{"compound": "clean P/Si(001)-2×1", "system": "neutral In atom on Si's site, periodic cell with a 2.36 nm² cross section", "method": "rev-vdW-DF2//r²SCAN+rVV10", "remark": "r2SCAN+rVV10 missed its lab check; includes a rearrangement of the surface", "segregation energy from the ninth atomic layer to the third atomic layer (under a dimer row) (negative if favourable) [eV]": 0.24}
{"compound": "clean 2×1-reconstructed Si(001) with two top layers of Ge", "system": "neutral N atom on Si's site, 2.36 nm² slab cell", "method": "rev-vdW-DF2//r²SCAN+rVV10", "remark": "r2SCAN+rVV10 missed its lab check; includes a rearrangement of the surface", "segregation energy from the ninth atomic layer to the third atomic layer (under a dimer row) (negative if favourable) [eV]": -1.08, "segregation energy from the ninth atomic layer to the fourth atomic layer (between the dimer rows) (negative if favourable) [eV]": -0.22, "segregation energy from the ninth atomic layer to the fourth atomic layer (under a dimer row) (negative if favourable) [eV]": -1.07, "segregation energy from the ninth atomic layer to the sixth atomic layer (negative if favourable) [eV]": -0.07}